Relaxed structures from a DFT study of GeCl4 adsorbed on Si(111), with one H on each top Si atom

They can include metastable forms and reference structures, such as a clean host or a free molecule. Learned potentials proposed many of the starting structures, and made any amorphous part.

A slab (Cl4GeH18Si54), relaxed in r2SCAN+rVV10 with the first 27 atoms held:
77
Lattice="11.531 0 0 -5.7655 9.9862 0 0 0 31" pbc="T T F"
H 1.922 1.11 5
H 5.766 1.11 5
H 9.609 1.11 5
H 0 4.438 5
H 3.844 4.438 5
H 7.687 4.438 5
H -1.922 7.767 5
H 1.922 7.767 5
H 5.766 7.767 5
Si 1.922 1.11 6.496
Si 5.766 1.11 6.496
Si 9.609 1.11 6.496
Si 0 4.438 6.496
Si 3.844 4.438 6.496
Si 7.687 4.438 6.496
Si -1.922 7.767 6.496
Si 1.922 7.767 6.496
Si 5.766 7.767 6.496
Si 0 0 7.28
Si 3.844 0 7.28
Si 7.687 0 7.28
Si -1.922 3.329 7.28
Si 1.922 3.329 7.28
Si 5.766 3.329 7.28
Si -3.844 6.657 7.28
Si 0 6.657 7.28
Si 3.844 6.657 7.28
Si 0 0 9.629
Si 3.844 0 9.629
Si 7.688 0 9.629
Si -1.922 3.328 9.629
Si 1.923 3.328 9.629
Si 5.766 3.328 9.631
Si -3.844 6.657 9.629
Si 0 6.657 9.626
Si 3.845 6.657 9.629
Si 0.001 2.219 10.416
Si 3.844 2.219 10.419
Si 7.688 2.218 10.419
Si -1.92 5.548 10.412
Si 1.921 5.548 10.412
Si 5.766 5.548 10.419
Si -3.843 8.876 10.416
Si 0.001 8.874 10.411
Si 3.845 8.876 10.417
Si 0.001 2.219 12.768
Si 3.845 2.218 12.772
Si 7.688 2.218 12.772
Si -1.919 5.548 12.761
Si 1.921 5.548 12.761
Si 5.767 5.547 12.772
Si -3.842 8.876 12.768
Si 0.001 8.873 12.76
Si 3.844 8.876 12.769
Si 1.923 1.108 13.532
Si 5.767 1.103 13.525
Si 9.611 1.108 13.532
Si 0.001 4.438 13.528
Si 3.84 4.44 13.525
Si 7.694 4.44 13.526
Si -1.919 7.765 13.528
Si 1.922 7.766 13.528
Si 5.767 7.767 13.532
H 1.917 1.105 15.028
H 5.767 1.079 15.017
H 9.617 1.105 15.028
H 0.001 4.441 15.024
H 3.822 4.451 15.018
H 7.713 4.451 15.018
H -1.916 7.764 15.024
H 1.92 7.765 15.024
H 5.767 7.772 15.028
Cl 4.036 2.314 17.303
Cl 7.497 2.316 17.305
Cl 5.765 5.311 17.32
Ge 5.766 3.31 18.009
Cl 5.764 3.298 20.124

A slab (Cl4GeH18Si54), relaxed in r2SCAN+rVV10 with the first 27 atoms held:
77
Lattice="11.531 0 0 -5.7655 9.9862 0 0 0 31" pbc="T T F"
H 1.922 1.11 5
H 5.766 1.11 5
H 9.609 1.11 5
H 0 4.438 5
H 3.844 4.438 5
H 7.687 4.438 5
H -1.922 7.767 5
H 1.922 7.767 5
H 5.766 7.767 5
Si 1.922 1.11 6.496
Si 5.766 1.11 6.496
Si 9.609 1.11 6.496
Si 0 4.438 6.496
Si 3.844 4.438 6.496
Si 7.687 4.438 6.496
Si -1.922 7.767 6.496
Si 1.922 7.767 6.496
Si 5.766 7.767 6.496
Si 0 0 7.28
Si 3.844 0 7.28
Si 7.687 0 7.28
Si -1.922 3.329 7.28
Si 1.922 3.329 7.28
Si 5.766 3.329 7.28
Si -3.844 6.657 7.28
Si 0 6.657 7.28
Si 3.844 6.657 7.28
Si 0 0 9.629
Si 3.844 -0.001 9.628
Si 7.688 0 9.629
Si -1.921 3.329 9.629
Si 1.923 3.329 9.63
Si 5.766 3.329 9.63
Si -3.843 6.657 9.628
Si 0 6.657 9.628
Si 3.844 6.657 9.63
Si 0.001 2.219 10.416
Si 3.845 2.217 10.416
Si 7.688 2.219 10.416
Si -1.921 5.548 10.415
Si 1.921 5.548 10.416
Si 5.768 5.548 10.417
Si -3.843 8.876 10.415
Si 0.001 8.876 10.415
Si 3.845 8.876 10.416
Si 0.001 2.218 12.767
Si 3.845 2.214 12.768
Si 7.689 2.218 12.767
Si -1.921 5.547 12.766
Si 1.919 5.549 12.768
Si 5.77 5.549 12.768
Si -3.843 8.876 12.766
Si 0.001 8.876 12.766
Si 3.845 8.876 12.767
Si 1.922 1.108 13.531
Si 5.769 1.107 13.53
Si 9.611 1.109 13.53
Si 0 4.436 13.531
Si 3.845 4.437 13.51
Si 7.691 4.436 13.531
Si -1.92 7.766 13.529
Si 1.924 7.768 13.531
Si 5.767 7.768 13.531
H 1.917 1.103 15.026
H 5.776 1.102 15.026
H 9.611 1.109 15.026
H -0.006 4.434 15.026
H 3.845 4.438 15.001
H 7.698 4.433 15.026
H -1.92 7.766 15.025
H 1.923 7.774 15.026
H 5.769 7.775 15.026
Cl 3.863 2.43 17.336
Cl 5.585 5.434 17.341
Cl 2.123 5.423 17.358
Ge 3.86 4.426 18.043
Cl 3.871 4.416 20.158

A slab (Cl4GeH18Si54), relaxed in r2SCAN+rVV10 with the first 27 atoms held:
77
Lattice="11.531 0 0 -5.7655 9.9862 0 0 0 31" pbc="T T F"
H 1.922 1.11 5
H 5.766 1.11 5
H 9.609 1.11 5
H 0 4.438 5
H 3.844 4.438 5
H 7.687 4.438 5
H -1.922 7.767 5
H 1.922 7.767 5
H 5.766 7.767 5
Si 1.922 1.11 6.496
Si 5.766 1.11 6.496
Si 9.609 1.11 6.496
Si 0 4.438 6.496
Si 3.844 4.438 6.496
Si 7.687 4.438 6.496
Si -1.922 7.767 6.496
Si 1.922 7.767 6.496
Si 5.766 7.767 6.496
Si 0 0 7.28
Si 3.844 0 7.28
Si 7.687 0 7.28
Si -1.922 3.329 7.28
Si 1.922 3.329 7.28
Si 5.766 3.329 7.28
Si -3.844 6.657 7.28
Si 0 6.657 7.28
Si 3.844 6.657 7.28
Si 0 0 9.629
Si 3.844 0 9.629
Si 7.688 -0.001 9.628
Si -1.922 3.329 9.63
Si 1.922 3.328 9.629
Si 5.766 3.329 9.63
Si -3.844 6.657 9.63
Si 0 6.657 9.628
Si 3.843 6.657 9.628
Si 0.001 2.219 10.416
Si 3.844 2.219 10.415
Si 7.688 2.217 10.416
Si -1.92 5.548 10.416
Si 1.922 5.548 10.415
Si 5.764 5.548 10.417
Si -3.843 8.876 10.416
Si 0.001 8.876 10.415
Si 3.844 8.876 10.415
Si 0.001 2.218 12.767
Si 3.844 2.218 12.767
Si 7.688 2.214 12.768
Si -1.918 5.549 12.768
Si 1.922 5.547 12.766
Si 5.762 5.549 12.769
Si -3.843 8.876 12.767
Si 0.001 8.876 12.766
Si 3.845 8.875 12.766
Si 1.923 1.108 13.53
Si 5.765 1.108 13.531
Si 9.612 1.107 13.53
Si 0.002 4.436 13.531
Si 3.842 4.436 13.53
Si 7.689 4.437 13.51
Si -1.92 7.768 13.53
Si 1.923 7.766 13.529
Si 5.767 7.768 13.531
H 1.924 1.108 15.026
H 5.76 1.104 15.026
H 9.618 1.102 15.026
H 0.008 4.434 15.027
H 3.834 4.433 15.025
H 7.69 4.436 15
H -1.919 7.776 15.025
H 1.923 7.766 15.025
H 5.766 7.774 15.027
Cl 7.727 2.438 17.346
Cl 5.904 5.38 17.328
Cl -2.167 5.488 17.354
Ge 7.66 4.437 18.041
Cl 7.643 4.44 20.156
